Simulation summary

Within rev-vdW-DF2, bismuthinite (Bi2S3) in Pnma, orthorhombic is found to have a hole conductivity effective mass (directional harmonic mean) of 1.643 mₑ.